First-principles data

Task: estimate the DFT-r2SCAN result for tetragonal YSc<sub>4</sub>Rh<sub>5</sub> [P4/mmm].
Answer: permittivity at 633 nm (ε1) -5.0 and permittivity at 633 nm (ε2) 12